Computed values

Task: estimate the PBEsol result for Ca6SiCO2 (Fm-3m) (remark: doubtful: it includes the strain energy of another functional's geometry).
Answer: energy of mixing ΔE_mix (reference states: Ca3SiO and Ca3CO, both in space group Pm-3m) 15.19 meV/atom

Q: What does LAK give for OsZrP (P-62m, no. 189)?
A: The DOS near E_F (about ±0.4 eV) is 0.429 states/eV per atom.